DFT results

Calculations on C5H3ClN2O2 (P1, no. 1) (under 4 GPa pressure) with HSE06+D3(BJ) yield a computed lowest direct band-gap energy E_dir of 3.555 eV. Calculations on Cu2ZnSiSe4 (Pmn21, no. 31) ((010) in-plane biaxial strain of +2%) with hybrid DFT (HSE06) yield a computed lowest direct band-gap energy E_dir of 1.588 eV, a strain-induced change in total energy of 6.096 meV/atom and an avg. in-plane stress (+ = tension) of 2.319 GPa. As measured, unstrained Cu2ZnSiSe4 (wurtz-stannite, Pmn21) has a smallest direct gap of 2.35 eV (300 K). With TPSSh, we obtain for SrO2 (Pnma, no. 62) a computed lowest direct band-gap energy E_dir of 4.428 eV and a median energy of optical excitations of 11.28 eV. Calculations on C5H7Br2N5 (Pnma, no. 62) (keeping the C5H7Cl2N5 lattice) with sX-LDA yield a computed lowest direct band-gap energy E_dir of 3.304 eV. With hybrid DFT (HSE06), we obtain for CdSiP2 (I-42d) (-2.4% uniaxial strain along [110]) a computed lowest direct band-gap energy E_dir of 2.103 eV, a directionally averaged hole effective mass (harmonic mean) of 0.326 mₑ, a strain-induced change in total energy of 4.370 meV/atom and an applied uniaxial stress (σ > 0 for tension) of -2.767 GPa. Experimentally, unstrained CdSiP2 (I-42d) has a smallest direct gap of 2.65 eV (298 K). Experimentally, unstrained CdSiP2 (chalcopyrite, I-42d) has a hole mass of 0.7 m_e. With hybrid DFT (HSE06), we obtain for NaInSbH (P63mc, no. 186) (keeping the NaInAsH lattice) a computed lowest direct band-gap energy E_dir of 2.301 eV. Calculations on MgAl2O4 spinel (under uniaxial strain of +1.5% in the [111] direction) with r2SCAN-L yield a computed lowest direct band-gap energy E_dir of 5.693 eV. With DFT (LDA), we obtain for ordered Al0.75Ga0.25SF (P3m1, no. 156) a computed lowest direct band-gap energy E_dir of 3.680 eV.